Calculated properties

With r2SCAN-D4//ωB97X-D3(BJ), we obtain for the gas-phase dissociative ionization e⁻ + WCp(NO) → WCp + NO⁺ + 2 e⁻ (remark: not checked against measurements; a ground state's spin is unsure; a structure keeps a stray imaginary mode) a thermochemical threshold energy at 0 K of 13.87 eV. Calculations on the electron-attachment-induced fragmentation of vapor-phase CFClI into CFI⁻ and neutral Cl with CCSD(T)//ωB97X-D3(BJ) (remark: not checked against measurements) yield a thermochemical threshold energy at 0 K of 1.08 eV. With ωB97M-V//ωB97X-D3(BJ), we obtain for the electron-attachment-induced fragmentation of vapor-phase MoO₂F₂ into MoOF₂⁻ and neutral O (remark: not checked against measurements; unsure, as CCSD(T) disagrees) a thermochemical threshold energy at 0 K of 4.34 eV. With r2SCAN-D4//ωB97X-D3(BJ), we obtain for gas-phase H⁺ formation via e⁻ + TaH → Ta + H⁺ + 2e⁻ (remark: not checked against measurements; a ground state's spin is unsure; an atom's spin-orbit lowering may be too small) a thermochemical threshold energy at 0 K of 16.22 eV. With CCSD(T)//ωB97X-D3(BJ), we obtain for the electron-induced dipolar dissociation of gaseous GeCl(NH₂)₃ into Cl⁻ and Ge(NH₂)₃⁺ (remark: not checked against measurements) a thermochemical threshold energy at 0 K of 6.79 eV. With r2SCAN-D4//ωB97X-D3(BJ), we obtain for the electron-attachment-induced fragmentation of vapor-phase MoHCl₂ into MoHCl⁻ and neutral Cl (remark: not checked against measurements) a thermochemical threshold energy at 0 K of 2.26 eV. With ωB97M-V//ωB97X-D3(BJ), we obtain for dissociative electron ionisation of an isolated WF₃(NH₂) molecule into WF₂(NH₂)⁺, atomic fluorine and 2 outgoing electrons (remark: not checked against measurements; a ground state's spin is unsure) a thermochemical threshold energy at 0 K of 13.04 eV. With B2GP-PLYP-D3(BJ)//ωB97X-D3(BJ), we obtain for the gas-phase dissociative ionization e⁻ + IrCl(OH) → IrCl + OH⁺ + 2 e⁻ (remark: not checked against measurements) a thermochemical threshold energy at 0 K of 16.73 eV. With CCSD(T)//ωB97X-D3(BJ), we obtain for the gas-phase dissociative ionization e⁻ + α-terpinene → C9H13 (SMILES C[CH]C1=CC=C(C)CC1) + CH3⁺ + 2 e⁻ (parent molecule: 1-isopropyl-4-methyl-1,3-cyclohexadiene) a thermochemical threshold energy at 0 K of 12.70 eV. Calculations on Nb⁻ production from gas-phase NbF by electron attachment with F atom loss with CCSD(T)//ωB97X-D3(BJ) (remark: not checked against measurements; an atom's spin-orbit lowering may be too small) yield a thermochemical threshold energy at 0 K of 5.05 eV. With PBE0-D3(BJ)//ωB97X-D3(BJ), we obtain for the gas-phase reaction e + C₂H₅I → CH₃⁺ + CH₂I + 2e (parent molecule: iodoethane) a thermochemical threshold energy at 0 K of 13.71 eV. Calculations on dissociative electron ionisation of an isolated BiBr₃ molecule into BiBr₂⁺, atomic bromine and 2 outgoing electrons with CCSD(T)//ωB97X-D3(BJ) (remark: not checked against measurements) yield a thermochemical threshold energy at 0 K of 10.54 eV.